Calculated properties

LiCu2Se2 (P-4m2, #115) by DFT (r2SCAN) -> resistivity at 300 K of a square wire 8 nm wide in r2SCAN 39.0 μΩ cm
C14 Laves phase Mg2Cu3Si by DFT (r2SCAN) -> resistivity at 300 K of a square wire 8 nm wide in r2SCAN 12.3 μΩ cm
Ti3VC4 (Cmmm, #65) by DFT (r2SCAN) -> resistivity at 300 K of a square wire 8 nm wide in r2SCAN 28.2 μΩ cm
ScHf2Sb (P42/mmc, #131) by DFT (r2SCAN) -> resistivity at 300 K of a square wire 8 nm wide in r2SCAN 65.9 μΩ cm
Ca2Au6Ge3 (R-3c) by DFT (r2SCAN) -> resistivity at 300 K of a square wire 8 nm wide in r2SCAN 86.3 μΩ cm
Nb2S (P4/nmm, #129) by DFT (r2SCAN) -> resistivity at 300 K of a square wire 8 nm wide in r2SCAN 70.2 μΩ cm
LiSc3S4 (Cmmm) by DFT (r2SCAN) -> resistivity at 300 K of a square wire 8 nm wide in r2SCAN 41.1 μΩ cm
AgCd5 (Cm, #8) by DFT (r2SCAN) -> resistivity at 300 K of a square wire 8 nm wide in r2SCAN 19.9 μΩ cm